Computed values

When MgZnV₄O₁₀ (magnesium zinc vanadium oxide) (No. 38) is calculated with r2SCAN+U, the E(VB) − E(VB−1) in the spin channel of the valence-band maximum is 0.07 eV.
When CsTlNiF₆ (cesium thallium nickel fluoride) (No. 74) is calculated with r2SCAN+U, the E(VB) − E(VB−1) in the spin channel of the valence-band maximum is 0.02 eV.
We ran r2SCAN+U on CaV₄O₆ (calcium vanadium oxide) (No. 11) and found that its E(VB) − E(VB−1) in the spin channel of the valence-band maximum is 0.00 eV.
When C24H26Cr (P-1) is calculated with r2SCAN+rVV10, the E(VB) − E(VB−1) in the spin channel of the valence-band maximum is 1.42 eV.